{"formula": "B2S2Te", "sg": "I41md", "case": "Ge substituting for B, 1 in 12", "xc": "PBE+D3(BJ)", "remark": "doubtful: the moment doesn't fit the electron count, so bands are partly filled on this k-mesh", "total spin moment per cell [μ_B]": 0.844, "maximum site-projected spin moment [μ_B]": 0.172}